Simulation summary

1. cubic Fe₄CoNi₃Al₈ (Pm3̄m): PBE N(E) within ~0.4 eV of EF 0.491 states/eV per atom, isotropic shear modulus μ (Hill approximation) 109.7 GPa, Hill-averaged Young's modulus 269.2 GPa, enthalpy of mixing ΔH_mix from the Fm3̄m end members FeNiAl₂ and FeCoAl₂ -13.72 meV per atom, Poisson's ratio (Hill) 0.227, polycrystalline longitudinal sound velocity 7.240 km s⁻¹
2. Ti2MoSi6 (C222), Nb substituting for Mo, 1 in 4: PBE N(E) within ~0.4 eV of EF 0.319 states/eV per atom
3. tetragonal SiGe₂C (P4̄m2), In(Si), 1 in 8: PBE+D3 N(E) within ~0.4 eV of EF 0.190 states/eV per atom
4. orthorhombic ordered Hf₀.₅Zr₀.₅N (Pmma), Pb(Hf), 25% Pb: r²SCAN N(E) within ~0.4 eV of EF 0.287 states/eV per atom
5. orthorhombic ordered Sn₀.₅Ge₀.₂₅Si₀.₂₅ (Pmm2), As(Sn) (next to 2 Ge and 2 Sn), under +0.5% of biaxial strain in the (001) plane ({001} on the underlying tetragonal axes), 6.25% As: LDA (remark: doubtful) N(E) within ~0.4 eV of EF 0.157 states/eV per atom
6. orthorhombic YRe₂SiC (Cmcm): TPSS N(E) within ~0.4 eV of EF 0.479 states/eV per atom
7. Ta2VC3 (I4/mmm): r²SCAN N(E) within ~0.4 eV of EF 0.400 states/eV per atom
8. trigonal CrFeN₂ (P3m1): RPBE N(E) within ~0.4 eV of EF 0.693 states/eV per atom, spin polarization P close to the Fermi level 3.26 %, largest local magnetic moment (spin contribution) 1.860 μB
9. L12 Fe₃Pt (Pm3̄m), Cu(Pt), 1 in 8: LDA N(E) within ~0.4 eV of EF 1.337 states/eV per atom, spin polarization P close to the Fermi level -14.62 %, net magnetic moment of the simulation cell (spin only) 60.52 μB, largest local magnetic moment (spin contribution) 2.404 μB
10. cubic Au (Fm3̄m): PBE N(E) within ~0.4 eV of EF 0.312 states/eV per atom, isotropic shear modulus μ (Hill approximation) 18.60 GPa, Hill-averaged Young's modulus 53.44 GPa, stiffness matrix element C11 155.0 GPa, stiffness matrix element C12 133.0 GPa, stiffness matrix element C44 26.44 GPa; vs experimental value: shear modulus = 28 GPa (fcc, polycrystal), Young's modulus = 78 GPa (isotropic), C11 = 189 GPa (fcc), C12 = 157 GPa (fcc), C44 = 42.2 GPa (fcc)
11. tetragonal Li₂Sn₅ (P4/mbm): PBE (remark: doubtful) N(E) within ~0.4 eV of EF 0.367 states/eV per atom
12. NbWSSe3 (P3m1), Bi substituting for Se (site 2 of 3), 16.7% Bi: LDA (remark: doubtful) N(E) within ~0.4 eV of EF 0.527 states/eV per atom